Calculated properties

| Formula | Space group | Theory | Remark | Mixing energy relative to Cd<sub>3</sub>Hg<sub>3</sub>Se<sub>2</sub>Te<sub>4</sub> and Cd<sub>3</sub>Hg<sub>3</sub>Se<sub>2</sub>S<sub>4</sub> in the Cm structure [meV atom⁻¹] |
|---|---|---|---|---|
| Cd<sub>3</sub>Hg<sub>3</sub>Se<sub>2</sub>Te<sub>2</sub>S<sub>2</sub> | Cm | DFT (LDA) | doubtful: it includes the strain energy of another functional's geometry | 10.84 |